Calculated properties

Th2TlC2Te2 (C2/m) by r2SCAN+rVV10 → magnetization M 0.00 μB/atom
CsMo2As2 (cesium molybdenum arsenide) (I4/mmm) by r2SCAN+rVV10 → magnetization M 0.00 μB/atom
Ti4VTe4 (titanium vanadium telluride) (I4/m) by r2SCAN meta-GGA → magnetization M 0.00 μB/atom
ordered BSe0.5S0.5 (P2/m) by r2SCAN+D4 → magnetization M 0.00 μB/atom
CsPtSn4 intermetallic (I4/mcm) by DFT (PBE) → magnetization M 0.00 μB/atom
Na2ErCl4F (Immm) by r2SCAN meta-GGA (remark: 4f moments left out) → magnetization M 0.00 μB/atom
KLaCu2Sb2 (potassium lanthanum copper antimonide) (P-3m1) by r2SCAN meta-GGA → magnetization M 0.00 μB/atom
BiTeI6 (R3) by rev-vdW-DF2 → magnetization M 0.12 μB/atom
LiPt3 intermetallic (Pm-3m) by DFT (PBE) → magnetization M 0.00 μB/atom
Cr3Si-type Ti3Pt by r2SCAN+rVV10 (remark: the magnetic order is undecided) → magnetization M 0.12 μB/atom
SrTaSbO6 (P312) by DFT (PBE) → magnetization M 0.00 μB/atom
WC-type ZrTe by DFT (PBE) → magnetization M 0.00 μB/atom
LaAuSn (P63mc) by r2SCAN+rVV10 → magnetization M 0.00 μB/atom
Li3RhF6 (lithium rhodium fluoride) (R3) by r2SCAN meta-GGA → magnetization M 0.00 μB/atom
Li2IrGa intermetallic (F-43m) by DFT (PBE) → magnetization M 0.00 μB/atom
LuOs2BC (Cmcm) by r2SCAN meta-GGA → magnetization M 0.00 μB/atom